ScCo2Al (Fm-3m): theory against experiment

Lattice constant a
- calculated, DFT-PBEsol: 5.892 Å
- expt.: 5.96 Å (L2_1)